- ordered ZnTe0.75Se0.25 (R-3m, rhombohedral): GLLB-SC hole mass (harmonic mean over directions) 0.381 m_e
- ordered K1.25Na0.75O (Imm2, orthorhombic): r2SCAN (remark: doubtful) hole mass (harmonic mean over directions) 5.151 m_e
- Cl6FeFr2Na (Fm-3m, cubic): PBEsol (remark: doubtful) hole mass (harmonic mean over directions) 1.933 m_e
- AsGa6NP4 (R3, rhombohedral): PBEsol hole mass (harmonic mean over directions) 0.351 m_e
- Hf3S5Te (P31m), sheet, 2 layers: LDA hole mass (harmonic mean over directions) 0.220 m_e
- zinc tin phosphide (ZnSnP2) (Fdd2, orthorhombic): rSCAN hole mass (harmonic mean over directions) 0.185 m_e
- Ga5InSe5Te (Cm, monoclinic): rev-vdW-DF2 hole mass (harmonic mean over directions) 0.145 m_e
- Bi2O5Sn (Cmc21, orthorhombic): PBEsol (remark: doubtful) hole mass (harmonic mean over directions) 1.678 m_e
- lanarkite (O5Pb2S): HSE06 hole mass (harmonic mean over directions) 1.564 m_e
- F3H5Lu8O8 (R3m, rhombohedral): HSE06 hole mass (harmonic mean over directions) 2.018 m_e, energy of mixing from LuOF and LuOH in the R-3m structure 11.13 meV/atom
- Al2InPo4Tl (I422, tetragonal): r2SCAN (remark: doubtful: the gap is so narrow that the bands may be inverted) hole mass (harmonic mean over directions) 0.395 m_e
- PtSe4Zr (C2/m, monoclinic): r2SCAN+D3(BJ) hole mass (harmonic mean over directions) 0.597 m_e
- AsNPt (P213, cubic): PBEsol hole mass (harmonic mean over directions) 0.402 m_e, energy of mixing from PtN2 and PtAs2 in the Pa-3 structure 139.3 meV/atom
- AsB5Bi2P2 (P1, triclinic): LDA hole mass (harmonic mean over directions) 0.362 m_e
- AlBiO8V2 (P-1, triclinic): PBEsol (remark: doubtful) hole mass (harmonic mean over directions) 1.386 m_e
- BSe (P-3m1): EV93 hole mass (harmonic mean over directions) 0.679 m_e